Sc$_2$Ge$_2$S$_7$ (space group #12) by mTASK => orientationally averaged effective hole mass (harmonic average) 0.670 m_0
SnNb$_2$O$_6$ (space group #15), -1.2% [100] uniaxial strain by HSE06 hybrid DFT => calculated lowest direct bandgap 2.623 eV
Mn$_2$InGe (space group #107) by PBEsol+DMFT => maximum long-time d-shell magnetic moment in the paramagnetic phase 3.403 μ_B, largest instantaneous d-shell magnetic moment 3.588 μ_B
CaTlO6Br (space group P312) by GAM (remark: doubtful) => ε$_s$ 16
ScAgCuIn (space group F-43m) by HISS+SOC => calculated band-gap energy 0.0 eV
Hf$_3$CN$_2$ (space group #189) by r²SCAN+D3(BJ)-ATM => E$_{form}$ -1.1 eV/atom
BaCa$_3$O$_4$ (space group #65) by DFT (PBEsol) => ε$_s$ 43
MgSnF$_6$ (space group #148) by evGW0@r²SCAN => calculated lowest direct bandgap 10.61 eV
Al4BAs5 (space group R3m) by GFN1-xTB (tight binding) => cell volume per atom 20 Å³/atom
Sn$_2$BO$_3$Br (space group #150), using the Pb$_2$BO$_3$Br cell parameters by r2SCAN meta-GGA => mean nearest-neighbor separation 1.923 Å, mean bond length between the Sn site and its 3 nearest neighbours 2.259 Å
Cs$_2$CdO$_2$ (space group #139) by MACE-MPA-0 (machine-learned potential) => elastic stiffness constant C$_{44}$ 4.30 GPa, Poisson's ratio ν$_H$ in the Hill approximation 0.342, polycrystalline longitudinal elastic wave velocity v$_l$ 2.347 km/s, polycrystalline shear wave velocity 1.149 km/s, Debye temperature from elastic constants 123.5 K
Zn$_3$PbTe$_4$ (space group #215) by HSE06 hybrid DFT => cell volume per atom 33 Å³/atom
SrSn$_2$S$_3$ (space group #139), using the CaSn$_2$S$_3$ cell parameters by HSE06 hybrid DFT => mean nearest-neighbor separation 2.844 Å, mean bond length between the Sr site and its 6 nearest neighbours 2.911 Å
CoGa2Se4 (space group I-42m) by DFT (PBEsol) => calculated band-gap energy 0.2 eV
half-Heusler MgCuSb by DFT (PBEsol) => E$_{form}$ -0.3 eV/atom
Cd3MgS3Se (space group P3m1) by r2SCAN meta-GGA (remark: doubtful) => orientation-averaged phonon thermal conductivity at room temperature 7.506 W/m·K, lattice contribution to the c-axis thermal conductivity at room temperature 4.993 W/m·K, average κ$_L$ at room temperature (isotopically pure) 7.728 W/m·K